{"compound": "Ca2Pt3AlGe4", "space_group": "P-4m2, #115", "system": "neutral Ca self-interstitial (Ca_i), relative to the pure elements, supercell of 30 atoms", "method": "PBEsol", "defect formation energy [eV]": 2.26}